According to GGA-PBE, TiIrSi$_{2}$ (Pmc2$_{1}$) has a volume per atom of 14 Å3/atom.

At the GGA-PBE level, a 2D sheet of ZrPtS$_{2}$Se$_{2}$ (remark: doubtful) shows an EA of 4.9 eV.

According to GGA-PBEsol, a Fe$_{2}$Mn(001) slab (I4/mmm) (15.9 Å slab) (remark: doubtful) has a DOS within ~0.2 eV of E$_{F}$ of 1.175 states/eV per atom, a spin polarisation in the vicinity of the Fermi level of -8.98 % and a maximum spin magnetic moment on a single atom of 2.096 μB.

According to PW91, a R8 Si(10$\bar{1}$0) slab (slab thickness 8.9 Å, H-passivated) has an EA of 4.0 eV.

According to PW91, the (100) surface of Sc3Ga2N5 (C2/m) (13.5 Å film) has an ionization energy of 4.1 eV.

At the GGA-PBE level, ZnSiN2 (P3m1) shows a m$_{h}$* (harmonic average over directions) of 0.596 m_e, a modulus of rigidity (Hill average) of 91.82 GPa, a Hill Young's modulus E$_{H}$ of 232.7 GPa, an elastic modulus C$_{11}$ of 301.1 GPa and an elastic modulus C$_{12}$ of 113.0 GPa.

According to GGA-PBEsol, the neutral Cu interstitial in ordered Sn$_{0.0625}$Ge$_{0.1875}$Si$_{0.75}$ (P1) (32-atom simulation cell, with respect to the elemental phases) has a formation energy E$_{f}$ of 1.2 eV.

At the GGA-PBEsol level, a 2D sheet of GeBi$_{2}$Te$_{4}$ shows a calculated largest energy gap near the Fermi level of 0.387 eV and a calculated E$_{LUMO}$ − E$_{HOMO}$ of 0.387 eV.

According to GGA-PBEsol, a CoNiAl(11$\bar{2}$0) slab (P3m1) (6.5 Å slab) has a mean NN distance of 2.367 angstrom, a slab thickness d between the centres of the outermost atoms of 5.603 angstrom and a shortest interatomic distance of 2.327 angstrom.

According to r²SCAN+D3(BJ), the neutral Ac vacancy in Ba$_{3}$Ac (P6$_{3}$/mmc) (supercell of 24 atoms) has a DOS within ~0.4 eV of E$_{F}$ of 1.665 states/eV per atom.

Measurements on HfI4 (C2/c) find a formation enthalpy of -493.7 kJ/mol (298.15 K). At the PET-MAD-S 1.6+D3(BJ) (machine-learned potential) level, HfI$_{4}$ (P2/c) shows a ΔH$_{f}$ of -1.3 eV per atom.

At the GGA-PBE level, the neutral I vacancy in a sheet of PbFI (+1.5% in-plane biaxial strain, 24-atom supercell) (remark: doubtful) shows a work function of 3.8 eV.

According to PET-OMat-S (machine-learned potential), Tl3InS4 (I422) has a ΔH$_{f}$ of -0.2 eV per atom.

At the DFT-LDA level, Ga2Al2Sb3As (Cm) (remark: doubtful: it includes the strain energy of another functional's geometry) shows a mixing energy relative to GaAlSb$_{2}$ and GaAlAs$_{2}$ in the Cm structure of 18.34 meV per atom.

According to GGA-PBE, NiCu (Pm$\bar{3}$m) has an average band velocity magnitude at E$_{F}$ of 2.062 10⁵ m/s and a maximum spin magnetic moment on a single atom of 0.204 μB.

According to GGA-PBEsol, substitutional Sc in Ta (Im$\bar{3}$m) (substitution level 1/32) has a substitution energy E$_{sub}$ of 0.8 eV.